According to r²SCAN, Ge_Ga (10-fold site) in tetragonal Ga6Zn2Ba (P4/mmm, No. 123) (1 in 24) has a ΔE_sub of 0.5 eV.
At the r2SCAN+D3(BJ)-ATM level, Si_P (next to 1 Nb and 5 Ta) in monoclinic ordered Ta0.5Nb0.5P (Pc, No. 7) (1 in 16) (remark: doubtful: it includes the strain energy of another functional's geometry) shows a ΔE_sub of 1.8 eV.